Relaxed structures from a DFT study of Ni(iPr-dad)2 adsorbed on Ni/Si-terminated NiSi(010) (axes b < a < c)

They can include metastable forms and reference structures, such as a clean host or a free molecule. Learned potentials proposed many of the starting structures, and made any amorphous part.

A slab (C16H32N4Ni61Si60, net moment 0.9 μB), relaxed in rev-vdW-DF2 with the first 48 atoms held:
173
Lattice="15.2252 0 0 -4.7476 11.3801 0 0 0 27.5" pbc="T T F"
Ni 6.304 1.151 6
Ni 13.917 1.151 6
Ni 0.941 2.584 6
Ni 8.554 2.584 6
Si 3.21 2.788 6
Si 10.822 2.788 6
Si -1.292 3.429 6
Si 6.32 3.429 6
Ni 2.184 4.944 6
Ni 9.797 4.944 6
Ni 4.434 6.378 6
Ni 12.046 6.378 6
Si -0.91 6.582 6
Si 6.702 6.582 6
Si 2.2 7.222 6
Si 9.813 7.222 6
Ni -1.936 8.738 6
Ni 5.677 8.738 6
Ni 0.314 10.171 6
Ni 7.926 10.171 6
Si 2.582 10.375 6
Si 10.195 10.375 6
Si -1.92 11.015 6
Si 5.693 11.015 6
Si 4.785 0.365 7.682
Si 12.397 0.365 7.682
Si 0.283 1.005 7.682
Si 7.895 1.005 7.682
Ni 2.552 1.209 7.682
Ni 10.164 1.209 7.682
Ni 4.801 2.643 7.682
Ni 12.414 2.643 7.682
Si 0.665 4.158 7.682
Si 8.277 4.158 7.682
Si 3.775 4.798 7.682
Si 11.388 4.798 7.682
Ni -1.569 5.003 7.682
Ni 6.044 5.003 7.682
Ni 0.681 6.436 7.682
Ni 8.294 6.436 7.682
Si 4.157 7.952 7.682
Si 11.77 7.952 7.682
Si -0.345 8.592 7.682
Si 7.268 8.592 7.682
Ni 1.924 8.796 7.682
Ni 9.537 8.796 7.682
Ni -3.439 10.229 7.682
Ni 4.174 10.229 7.682
Ni 8.509 2.595 9.347
Si 10.759 2.83 9.285
Si -1.243 3.358 9.281
Si -0.966 6.641 9.28
Si 2.259 7.188 9.294
Si 2.531 10.416 9.31
Si 5.727 10.971 9.303
Ni 13.947 1.093 9.391
Ni 6.262 1.162 9.375
Ni 0.964 2.539 9.373
Si 3.224 2.736 9.392
Si 6.283 3.44 9.386
Ni 2.206 4.907 9.356
Ni 9.753 4.966 9.354
Ni 4.457 6.356 9.354
Ni 12.002 6.395 9.353
Si 6.723 6.554 9.379
Si 9.787 7.254 9.401
Ni 5.696 8.703 9.356
Ni -1.969 8.763 9.377
Ni 7.952 10.138 9.376
Ni 0.266 10.195 9.404
Si 10.23 10.321 9.401
Si -1.963 11.047 9.416
Ni -1.573 4.989 10.825
Ni 0.684 6.449 10.844
Ni 10.161 1.206 10.898
Ni 12.383 2.661 10.864
Ni 1.928 8.791 10.914
Ni 4.16 10.248 10.916
Si 12.335 0.39 10.977
Si 7.912 1.001 11
Si 0.602 4.187 10.963
Si 11.393 4.754 10.967
Si 4.15 7.981 11.006
Si -0.326 8.535 11.007
Si 4.757 0.366 11.136
Si 0.298 0.99 11.117
Ni 4.764 2.657 11.124
Si 8.29 4.149 11.084
Si 3.786 4.875 11.079
Ni 6.062 4.979 11.115
Ni 8.271 6.437 11.108
Si 11.827 7.947 11.109
Si 7.293 8.6 11.086
Ni 2.561 1.14 11.232
Ni 9.585 8.766 11.186
Ni -3.439 10.221 11.16
Ni 13.768 1.252 12.485
Si 2.985 3.017 12.52
Ni 2.01 5.061 12.535
Ni 12.164 6.212 12.525
Ni 6.348 1.059 12.577
Ni 8.632 2.486 12.576
Ni 0.777 2.664 12.575
Si -1.359 3.558 12.64
Ni 9.866 4.803 12.584
Ni 4.343 6.442 12.605
Si 9.991 7.033 12.632
Si 2.221 7.316 12.64
Ni -1.813 8.484 12.649
Ni 5.605 8.807 12.562
Ni 0.3 10.062 12.583
Ni 7.834 10.236 12.56
Si 2.595 10.378 12.594
Si 10.923 2.746 12.665
Si 6.478 3.306 12.688
Si -0.74 6.417 12.667
Si 6.581 6.718 12.695
Si 10.088 10.54 12.725
Si 5.694 11.098 12.661
Si -1.942 10.728 12.924
H 1.539 1.682 14.341
H 4.084 1.186 14.367
C -4.244 10.553 14.508
N -2.82 11.003 14.615
H 12.108 5.951 14.875
H 0.705 9.929 14.86
H 10.32 11.301 14.977
C 2.024 1.032 15.121
H 9.689 8.884 15.13
C 10.722 9.259 15.161
C 3.482 1.446 15.256
H 3.555 2.534 15.407
H 9.619 6.607 15.448
H 2.431 8.221 15.456
H 2.888 10.76 15.47
N -3.554 8.609 15.746
H 0.781 7.635 15.789
C 12.391 6.254 15.898
H -1.801 6.629 15.869
C 1.016 9.799 15.921
H 3.939 0.942 16.12
C 1.542 8.371 16.087
Ni -1.99 9.662 16.11
H 6.441 0.481 16.185
C 2.094 10.837 16.227
H 0.227 1.099 16.407
C 1.305 1.312 16.435
C 11.439 7.32 16.437
H 12.352 5.358 16.535
C 9.991 6.84 16.458
H 1.413 2.383 16.662
N -0.218 9.935 16.711
H 9.314 7.574 16.922
H 9.934 5.912 17.046
H 1.821 8.189 17.137
H 1.764 0.731 17.245
H 2.564 10.675 17.209
H 11.753 7.519 17.473
C -0.107 10.27 17.988
H 10.817 9.432 18.1
N -2.396 9.914 18.072
H 0.851 10.517 18.449
C -1.302 10.225 18.739
H 0.409 0.42 18.833
C -3.643 9.719 18.839
H -3.043 7.688 19.42
C -4.128 10.993 19.544
H -1.297 10.405 19.82
C -3.496 8.584 19.865
H 10.172 10.775 20.097
H 10.744 8.311 20.271
H -3.381 11.354 20.267
H -2.861 8.898 20.707

A slab (C16H32N4Ni61Si60, net moment 0.9 μB), relaxed in rev-vdW-DF2 with the first 48 atoms held:
173
Lattice="15.2252 0 0 -4.7476 11.3801 0 0 0 27.5" pbc="T T F"
Ni 6.304 1.151 6
Ni 13.917 1.151 6
Ni 0.941 2.584 6
Ni 8.554 2.584 6
Si 3.21 2.788 6
Si 10.822 2.788 6
Si -1.292 3.429 6
Si 6.32 3.429 6
Ni 2.184 4.944 6
Ni 9.797 4.944 6
Ni 4.434 6.378 6
Ni 12.046 6.378 6
Si -0.91 6.582 6
Si 6.702 6.582 6
Si 2.2 7.222 6
Si 9.813 7.222 6
Ni -1.936 8.738 6
Ni 5.677 8.738 6
Ni 0.314 10.171 6
Ni 7.926 10.171 6
Si 2.582 10.375 6
Si 10.195 10.375 6
Si -1.92 11.015 6
Si 5.693 11.015 6
Si 4.785 0.365 7.682
Si 12.397 0.365 7.682
Si 0.283 1.005 7.682
Si 7.895 1.005 7.682
Ni 2.552 1.209 7.682
Ni 10.164 1.209 7.682
Ni 4.801 2.643 7.682
Ni 12.414 2.643 7.682
Si 0.665 4.158 7.682
Si 8.277 4.158 7.682
Si 3.775 4.798 7.682
Si 11.388 4.798 7.682
Ni -1.569 5.003 7.682
Ni 6.044 5.003 7.682
Ni 0.681 6.436 7.682
Ni 8.294 6.436 7.682
Si 4.157 7.952 7.682
Si 11.77 7.952 7.682
Si -0.345 8.592 7.682
Si 7.268 8.592 7.682
Ni 1.924 8.796 7.682
Ni 9.537 8.796 7.682
Ni -3.439 10.229 7.682
Ni 4.174 10.229 7.682
Si 10.771 2.818 9.3
Si -1.242 3.358 9.276
Ni 2.199 4.915 9.349
Si -0.955 6.634 9.287
Si 2.254 7.191 9.301
Si 2.54 10.409 9.316
Si 5.725 10.968 9.313
Ni 13.938 1.097 9.385
Ni 6.269 1.16 9.363
Ni 0.955 2.538 9.37
Ni 8.517 2.59 9.353
Si 3.214 2.757 9.374
Si 6.294 3.438 9.372
Ni 9.761 4.968 9.358
Ni 4.455 6.357 9.353
Ni 12.002 6.4 9.354
Si 6.72 6.56 9.378
Si 9.776 7.267 9.413
Ni 5.7 8.704 9.373
Ni -1.967 8.754 9.369
Ni 7.949 10.145 9.392
Ni 0.272 10.195 9.399
Si 10.222 10.323 9.41
Si -1.967 11.029 9.391
Ni -1.565 4.989 10.818
Ni 10.161 1.191 10.908
Ni 12.41 2.65 10.89
Ni 0.69 6.443 10.876
Ni 1.951 8.785 10.935
Ni 4.149 10.233 10.945
Si 12.386 0.394 11.024
Si 7.898 0.987 11.012
Si 0.611 4.185 10.967
Si 11.405 4.752 10.965
Si 4.142 7.96 11.016
Si -0.298 8.531 10.979
Si 4.759 0.39 11.112
Si 0.264 0.999 11.13
Ni 2.543 1.17 11.129
Ni 4.773 2.663 11.082
Si 8.273 4.152 11.07
Si 3.78 4.854 11.069
Ni 6.053 4.977 11.096
Ni 8.263 6.438 11.106
Si 11.798 7.961 11.088
Si 7.303 8.614 11.111
Ni 9.587 8.79 11.231
Ni -3.478 10.246 11.168
Si 3.033 2.966 12.546
Ni 2.045 5.031 12.537
Ni 12.163 6.221 12.511
Ni 0.318 10.07 12.527
Ni 6.33 1.067 12.598
Ni 13.787 1.27 12.634
Ni 8.604 2.496 12.56
Ni 0.797 2.664 12.558
Si 10.883 2.761 12.603
Si -1.35 3.584 12.647
Ni 9.851 4.8 12.568
Ni 4.333 6.416 12.612
Si 9.988 7.003 12.603
Ni -1.827 8.535 12.554
Ni 5.604 8.765 12.567
Ni 7.881 10.243 12.613
Si 5.714 11.03 12.584
Si 6.453 3.32 12.691
Si -0.775 6.463 12.671
Si 6.572 6.684 12.69
Si 2.207 7.301 12.686
Si 2.585 10.382 12.654
Si -1.874 10.82 12.748
Si 10.121 10.63 12.893
H 11.023 8.475 14.062
N -4.166 10.539 14.537
C -2.792 11.116 14.514
H 11.805 1.069 14.69
H 0.791 3.733 14.77
C 2.003 1.129 14.988
H 3.001 1.587 15.043
C 10.996 9.088 14.992
H 8.817 9.165 15.077
H -2.118 8.519 15.195
H -2.123 10.535 15.168
N 0.937 1.759 15.358
H 3.125 3.642 15.427
H 9.649 0.241 15.463
Ni 14.628 0.55 15.62
H 10.228 2.735 15.671
C 0.997 3.197 15.725
C 9.665 8.796 15.677
C 11.618 1.078 15.776
H 9.545 7.706 15.787
C -3.041 8.571 15.798
H 6.144 10.402 15.838
H 11.92 3.239 15.871
C 10.539 0.036 16.079
H 11.956 7.536 16.097
C 11.175 2.488 16.174
C 2.36 3.676 16.218
H -1.1 3.231 16.253
N 12.914 0.729 16.4
H 2.276 4.729 16.525
C -0.139 3.558 16.673
H -2.845 9.151 16.707
H 9.612 9.27 16.668
H -0.17 4.65 16.803
H 10.226 0.061 17.134
H 2.719 3.092 17.078
H 11.02 2.565 17.262
H -2.791 11.144 17.404
N 15.156 0.138 17.575
C 12.883 0.575 17.719
H -0.022 3.089 17.661
C -3.518 11.27 18.224
H 11.962 0.688 18.296
C 14.106 0.28 18.352
H 1.71 2.004 18.496
H 11.25 9.146 18.525
C 1.692 1.076 19.078
C -3.54 9.991 19.073
H 14.161 0.191 19.444
H -2.518 9.72 19.377
H 2.706 0.891 19.464
H 1.023 1.224 19.939
H -4.131 10.142 19.989

A slab (C16H32N4Ni61Si60, net moment 1 μB), relaxed in rev-vdW-DF2 with the first 48 atoms held:
173
Lattice="15.2252 0 0 -4.7476 11.3801 0 0 0 27.5" pbc="T T F"
Ni 6.304 1.151 6
Ni 13.917 1.151 6
Ni 0.941 2.584 6
Ni 8.554 2.584 6
Si 3.21 2.788 6
Si 10.822 2.788 6
Si -1.292 3.429 6
Si 6.32 3.429 6
Ni 2.184 4.944 6
Ni 9.797 4.944 6
Ni 4.434 6.378 6
Ni 12.046 6.378 6
Si -0.91 6.582 6
Si 6.702 6.582 6
Si 2.2 7.222 6
Si 9.813 7.222 6
Ni -1.936 8.738 6
Ni 5.677 8.738 6
Ni 0.314 10.171 6
Ni 7.926 10.171 6
Si 2.582 10.375 6
Si 10.195 10.375 6
Si -1.92 11.015 6
Si 5.693 11.015 6
Si 4.785 0.365 7.682
Si 12.397 0.365 7.682
Si 0.283 1.005 7.682
Si 7.895 1.005 7.682
Ni 2.552 1.209 7.682
Ni 10.164 1.209 7.682
Ni 4.801 2.643 7.682
Ni 12.414 2.643 7.682
Si 0.665 4.158 7.682
Si 8.277 4.158 7.682
Si 3.775 4.798 7.682
Si 11.388 4.798 7.682
Ni -1.569 5.003 7.682
Ni 6.044 5.003 7.682
Ni 0.681 6.436 7.682
Ni 8.294 6.436 7.682
Si 4.157 7.952 7.682
Si 11.77 7.952 7.682
Si -0.345 8.592 7.682
Si 7.268 8.592 7.682
Ni 1.924 8.796 7.682
Ni 9.537 8.796 7.682
Ni -3.439 10.229 7.682
Ni 4.174 10.229 7.682
Si 3.163 2.834 9.309
Si 6.357 3.367 9.297
Si 6.63 6.629 9.275
Si 9.881 7.139 9.261
Si 10.139 10.439 9.271
Si -1.85 10.981 9.289
Ni 6.334 1.107 9.379
Ni 13.879 1.174 9.367
Ni 8.581 2.543 9.381
Ni 0.894 2.617 9.403
Si 10.854 2.724 9.416
Si -1.342 3.447 9.393
Ni 9.826 4.877 9.388
Ni 2.142 4.96 9.367
Ni 12.072 6.327 9.375
Ni 4.381 6.389 9.351
Si -0.892 6.551 9.383
Si 2.16 7.24 9.387
Ni -1.911 8.705 9.351
Ni 5.63 8.767 9.366
Ni 0.343 10.147 9.36
Ni 7.874 10.192 9.352
Si 2.61 10.341 9.392
Si 5.647 11.062 9.419
Ni 8.281 6.434 10.828
Ni 9.544 8.78 10.779
Ni -3.428 10.242 10.832
Ni 2.577 1.204 10.904
Ni 4.78 2.657 10.928
Ni 6.039 4.991 10.858
Si 4.767 0.385 11.012
Si 0.329 0.945 10.969
Si 8.237 4.174 10.986
Si 3.78 4.78 11.004
Si 11.718 7.984 10.958
Si 7.292 8.523 10.956
Si 12.446 0.361 11.091
Si 7.938 1.038 11.129
Si 0.641 4.183 11.13
Si 11.383 4.776 11.132
Ni -1.574 4.968 11.137
Ni 0.643 6.463 11.123
Si 4.168 7.935 11.094
Si -0.346 8.659 11.091
Ni 1.936 8.764 11.134
Ni 4.141 10.225 11.14
Ni 12.376 2.645 11.177
Ni 10.225 1.184 11.255
Ni 0.96 2.465 12.527
Ni 9.645 5.058 12.55
Ni -2.113 8.859 12.54
Ni 8.091 9.974 12.507
Ni 14.039 0.931 12.56
Ni 6.217 1.229 12.562
Ni 8.501 2.686 12.609
Si 6.33 3.518 12.605
Ni 2.227 4.837 12.604
Ni 4.526 6.257 12.565
Si 6.837 6.48 12.643
Ni 11.873 6.462 12.559
Si -1.133 6.783 12.56
Si 9.716 7.368 12.597
Ni 5.777 8.532 12.585
Ni 0.186 10.237 12.619
Si 5.914 10.736 12.57
Si 3.235 2.773 12.652
Si -1.246 3.218 12.738
Si 2.364 7.08 12.699
Si 10.381 10.257 12.659
Si 2.419 10.514 12.69
Si -1.938 11.136 12.687
Si 10.759 3.032 12.917
H 12.112 0.894 14.089
C 13.104 3.516 14.495
N 11.728 2.921 14.598
H 9.602 1.326 14.776
H 8.209 3.409 14.941
C 11.787 1.462 14.995
H -1.078 5.399 14.96
H 11.388 7.946 14.998
H 13.79 2.927 15.13
C 13.186 4.876 15.064
C 10.411 0.962 15.43
H -1.287 7.651 15.397
H 5.645 11.241 15.399
H 6.304 4.922 15.466
H 6.149 2.339 15.556
H 13.843 1.156 15.76
N 12.219 5.355 15.771
H 7.87 5.704 15.792
C 7.884 3.532 15.997
H 10.229 7.072 16.035
C 11.201 7.587 16.021
C 12.795 1.129 16.093
C 7.196 4.895 16.109
Ni 10.839 4.069 16.179
H 7.447 1.417 16.345
C 6.928 2.388 16.332
H 12.603 0.099 16.43
C -1.54 7.326 16.419
H 10.198 1.282 16.46
C 12.318 6.651 16.479
H 11.149 8.461 16.688
N 9.12 3.565 16.791
H -0.734 6.674 16.792
H 12.652 1.803 16.949
H -1.562 8.226 17.05
H 6.886 5.079 17.151
H 6.42 2.534 17.297
H 12.105 6.389 17.526
C 9.076 3.185 18.059
N 11.31 3.797 18.093
H 13.262 4.484 18.069
H 8.168 2.799 18.526
H 13.415 2.087 18.756
C 10.279 3.345 18.782
C 12.555 4.105 18.826
C 13.184 2.872 19.486
H 11.779 6.056 19.467
H 10.33 3.134 19.855
C 12.328 5.199 19.88
H -1.103 3.159 19.984
H 12.515 2.448 20.249
H -1.932 5.558 20.268
H 11.748 4.808 20.729

A slab (C16H32N4Ni61Si60, net moment 0.9 μB), relaxed in rev-vdW-DF2 with the first 48 atoms held:
173
Lattice="15.2252 0 0 -4.7476 11.3801 0 0 0 27.5" pbc="T T F"
Ni 6.304 1.151 6
Ni 13.917 1.151 6
Ni 0.941 2.584 6
Ni 8.554 2.584 6
Si 3.21 2.788 6
Si 10.822 2.788 6
Si -1.292 3.429 6
Si 6.32 3.429 6
Ni 2.184 4.944 6
Ni 9.797 4.944 6
Ni 4.434 6.378 6
Ni 12.046 6.378 6
Si -0.91 6.582 6
Si 6.702 6.582 6
Si 2.2 7.222 6
Si 9.813 7.222 6
Ni -1.936 8.738 6
Ni 5.677 8.738 6
Ni 0.314 10.171 6
Ni 7.926 10.171 6
Si 2.582 10.375 6
Si 10.195 10.375 6
Si -1.92 11.015 6
Si 5.693 11.015 6
Si 4.785 0.365 7.682
Si 12.397 0.365 7.682
Si 0.283 1.005 7.682
Si 7.895 1.005 7.682
Ni 2.552 1.209 7.682
Ni 10.164 1.209 7.682
Ni 4.801 2.643 7.682
Ni 12.414 2.643 7.682
Si 0.665 4.158 7.682
Si 8.277 4.158 7.682
Si 3.775 4.798 7.682
Si 11.388 4.798 7.682
Ni -1.569 5.003 7.682
Ni 6.044 5.003 7.682
Ni 0.681 6.436 7.682
Ni 8.294 6.436 7.682
Si 4.157 7.952 7.682
Si 11.77 7.952 7.682
Si -0.345 8.592 7.682
Si 7.268 8.592 7.682
Ni 1.924 8.796 7.682
Ni 9.537 8.796 7.682
Ni -3.439 10.229 7.682
Ni 4.174 10.229 7.682
Si 3.093 2.897 9.216
Si 6.436 3.333 9.227
Si 6.611 6.676 9.238
Si 9.921 7.09 9.206
Si 10.078 10.497 9.201
Si -1.804 10.908 9.215
Ni 6.36 1.068 9.376
Ni 13.83 1.199 9.395
Ni 8.611 2.519 9.415
Ni 0.843 2.633 9.38
Si -1.391 3.476 9.432
Ni 9.845 4.837 9.385
Ni 2.104 4.991 9.374
Ni 12.092 6.293 9.383
Ni 4.352 6.421 9.365
Si -0.86 6.499 9.431
Si 2.12 7.268 9.426
Ni -1.89 8.646 9.361
Ni 5.605 8.78 9.386
Ni 0.365 10.094 9.397
Ni 7.828 10.226 9.366
Si 2.639 10.297 9.43
Si 10.89 2.688 9.459
Si 5.603 11.079 9.457
Ni 9.545 8.79 10.602
Ni 2.564 1.197 10.67
Ni 4.782 2.667 10.678
Ni 6.058 4.994 10.697
Ni 8.304 6.437 10.743
Ni -3.458 10.235 10.665
Si 4.7 0.411 10.924
Si 0.331 0.925 10.926
Si 3.807 4.746 10.936
Si 11.694 7.982 10.922
Si 7.309 8.53 10.928
Si 8.22 4.194 10.987
Si 12.466 0.327 11.196
Si 7.888 1.09 11.188
Si 0.757 4.153 11.181
Si 11.322 4.797 11.194
Ni -1.581 4.935 11.24
Si 4.206 7.91 11.186
Si -0.404 8.632 11.184
Ni 1.916 8.712 11.243
Ni 4.117 10.226 11.249
Ni 10.193 1.141 11.345
Ni 12.328 2.644 11.319
Ni 0.6 6.439 11.254
Ni 5.99 1.398 12.52
Ni 1.235 2.276 12.543
Ni 14.141 0.841 12.621
Si 3.549 2.64 12.644
Si -0.962 3.073 12.57
Si 6.099 3.736 12.636
Ni 2.393 4.672 12.643
Ni 4.683 6.078 12.572
Si 6.995 6.41 12.643
Ni 11.718 6.551 12.602
Si 9.586 7.602 12.553
Ni 5.873 8.453 12.611
Ni -2.289 8.992 12.563
Ni 8.243 9.838 12.55
Si 10.563 10.196 12.648
Ni -0.003 10.342 12.596
Si 2.211 10.625 12.561
Si -2.12 11.341 12.64
Ni 8.233 2.767 12.671
Ni 9.479 5.23 12.694
Si -1.277 6.832 12.677
Si 2.459 6.914 12.706
Si 5.999 10.674 12.68
Si 10.467 3.003 12.88
H 12.961 3.609 14.364
H 11.45 5.578 14.428
H 12.184 1.192 14.503
C 10.542 4.932 14.454
H 8.693 0.325 14.615
N 10.874 3.508 14.628
H 3.875 9.329 14.997
C 12.247 3.27 15.159
C 9.493 5.458 15.287
H 9.343 6.543 15.272
C 12.467 1.785 15.39
H 6.049 4.506 15.446
H 1.721 10.713 15.385
H 13.53 1.588 15.597
H 7.084 6.931 15.562
H 6.619 1.074 15.709
C 3.778 11.379 15.659
C 4.285 9.944 15.815
H 5.383 9.89 15.753
C 7.023 0.084 15.967
N 8.758 4.67 16.026
H 11.867 1.428 16.24
Ni 9.396 2.864 16.184
H 12.515 5.173 16.222
C 12.565 4.089 16.402
N 9.196 0.997 16.512
C 6.372 4.359 16.489
H 6.586 3.29 16.636
C 7.335 6.69 16.607
H 13.587 3.853 16.733
C 7.613 5.199 16.795
H 3.954 9.485 16.76
H 8.183 7.32 16.918
H 2.106 11.274 17.039
H 11.864 3.828 17.203
H 5.541 4.648 17.15
H 6.47 6.968 17.227
C 9.605 0.605 17.707
H 7.865 5.038 17.856
H 4.844 10.939 18.021
N 9.899 2.864 18.126
H 10.031 4.899 18.469
C 9.967 1.639 18.602
C 10.041 3.982 19.081
H 12.231 3.914 19.225
H 7.892 3.913 19.513
H 10.219 1.419 19.644
C 11.351 3.95 19.879
C 8.847 4.009 20.047
H 11.423 4.854 20.5
H 11.387 3.082 20.554
H 8.837 4.949 20.619
H 8.915 3.176 20.763

A slab (C16H32N4Ni61Si60), relaxed in rev-vdW-DF2 with the first 48 atoms held:
173
Lattice="15.2252 0 0 -4.7476 11.3801 0 0 0 27.5" pbc="T T F"
Ni 6.304 1.151 6
Ni 13.917 1.151 6
Ni 0.941 2.584 6
Ni 8.554 2.584 6
Si 3.21 2.788 6
Si 10.822 2.788 6
Si -1.292 3.429 6
Si 6.32 3.429 6
Ni 2.184 4.944 6
Ni 9.797 4.944 6
Ni 4.434 6.378 6
Ni 12.046 6.378 6
Si -0.91 6.582 6
Si 6.702 6.582 6
Si 2.2 7.222 6
Si 9.813 7.222 6
Ni -1.936 8.738 6
Ni 5.677 8.738 6
Ni 0.314 10.171 6
Ni 7.926 10.171 6
Si 2.582 10.375 6
Si 10.195 10.375 6
Si -1.92 11.015 6
Si 5.693 11.015 6
Si 4.785 0.365 7.682
Si 12.397 0.365 7.682
Si 0.283 1.005 7.682
Si 7.895 1.005 7.682
Ni 2.552 1.209 7.682
Ni 10.164 1.209 7.682
Ni 4.801 2.643 7.682
Ni 12.414 2.643 7.682
Si 0.665 4.158 7.682
Si 8.277 4.158 7.682
Si 3.775 4.798 7.682
Si 11.388 4.798 7.682
Ni -1.569 5.003 7.682
Ni 6.044 5.003 7.682
Ni 0.681 6.436 7.682
Ni 8.294 6.436 7.682
Si 4.157 7.952 7.682
Si 11.77 7.952 7.682
Si -0.345 8.592 7.682
Si 7.268 8.592 7.682
Ni 1.924 8.796 7.682
Ni 9.537 8.796 7.682
Ni -3.439 10.229 7.682
Ni 4.174 10.229 7.682
Si 10.658 2.926 9.178
Si -1.159 3.299 9.187
Si -1.052 6.707 9.183
Si 2.348 7.057 9.182
Si 2.447 10.504 9.193
Si 5.829 10.889 9.192
Ni 13.984 1.041 9.388
Ni 6.202 1.203 9.401
Ni 1.01 2.496 9.378
Ni 8.427 2.641 9.385
Si 6.209 3.486 9.446
Ni 2.262 4.803 9.42
Ni 9.692 5.024 9.38
Ni 4.509 6.275 9.406
Ni 11.932 6.438 9.363
Si 6.779 6.495 9.446
Ni 5.75 8.636 9.38
Ni -2.035 8.798 9.408
Ni 8.005 10.085 9.398
Ni 0.206 10.222 9.381
Si 3.287 2.664 9.459
Si 9.717 7.321 9.477
Si 10.288 10.28 9.467
Si -2.014 11.085 9.467
Ni 10.16 1.198 10.608
Ni 12.364 2.682 10.57
Ni -1.566 4.99 10.597
Ni 0.663 6.419 10.597
Ni 1.957 8.752 10.559
Ni 4.158 10.242 10.616
Si 12.295 0.416 10.879
Si 7.929 0.922 10.927
Si 0.558 4.161 10.919
Si 11.413 4.747 10.904
Si 4.096 7.992 10.908
Si -0.282 8.492 10.886
Si 4.836 0.292 11.228
Si 0.279 1.086 11.176
Si 8.374 4.16 11.204
Si 11.824 7.934 11.201
Si 7.275 8.689 11.224
Ni 4.72 2.615 11.306
Si 3.727 4.778 11.256
Ni 6.04 4.932 11.278
Ni 8.242 6.463 11.278
Ni -3.47 10.257 11.325
Ni 2.597 1.113 11.371
Ni 9.59 8.777 11.371
Ni 13.508 1.494 12.432
Ni 8.872 2.259 12.529
Ni 1.797 5.175 12.515
Ni 12.36 6.051 12.529
Si 1.996 7.521 12.521
Ni 5.35 9.035 12.519
Ni 0.704 9.756 12.477
Ni 6.527 0.829 12.635
Si 11.194 2.596 12.59
Si 6.657 3.074 12.599
Si -1.577 3.82 12.583
Ni 10.048 4.647 12.64
Si -0.538 6.389 12.6
Ni 4.135 6.553 12.577
Si 6.349 6.865 12.644
Ni -1.696 8.421 12.579
Si 2.989 10.178 12.615
Ni 7.668 10.433 12.618
Si 5.509 11.373 12.598
Ni 0.535 2.772 12.664
Si 10.128 6.888 12.723
Si 2.765 2.96 12.826
Si -1.542 10.662 12.831
Si 9.93 10.8 12.762
H -0.638 1.673 14.307
Ni 1.777 0.842 14.476
H 10.183 9.057 14.536
N 3.033 2.516 14.641
H 3.722 5.186 14.57
N 10.591 11.094 14.572
N -1.239 11.168 14.608
H 0.481 9.01 14.692
C 4.578 0.701 14.837
H 8.036 10.448 14.754
C 4.343 2.013 14.889
H 5.584 0.296 14.992
C -0.086 1.031 15.029
H 5.152 2.729 15.054
H 1.648 3.912 15.332
H -1.974 9.347 15.279
C 10.085 9.841 15.312
C 2.659 3.594 15.64
C 3.59 4.806 15.599
C 8.596 10.027 15.617
C -1.205 10.056 15.627
C 0.124 9.302 15.694
H 8.151 9.05 15.854
H 4.582 4.585 16.021
H 3.15 5.621 16.192
H 0.913 9.884 16.194
H -0.024 8.376 16.271
H -3.428 8.926 16.319
C -0.277 1.53 16.386
H -0.418 2.634 16.386
C 10.801 9.313 16.546
H 8.453 10.705 16.47
H 10.207 8.459 16.907
C 2.625 3.011 17.049
C -1.551 10.618 17.005
H -2.502 11.166 16.996
H 2.037 2.087 17.088
H 10.843 10.065 17.34
H -0.757 11.305 17.336
H 3.644 2.783 17.401
N -0.311 0.864 17.479
H 2.182 3.74 17.744
H -1.625 9.804 17.741
H 12.501 1.586 18.461
H -0.493 2.692 18.535
C -0.56 1.595 18.714
C 13.25 1.268 19.199
H 13.144 0.184 19.354
H 1.505 1.416 19.399
C 0.489 1.191 19.751
H 0.427 0.111 19.95
H 13.042 1.779 20.151
H 0.323 1.73 20.696
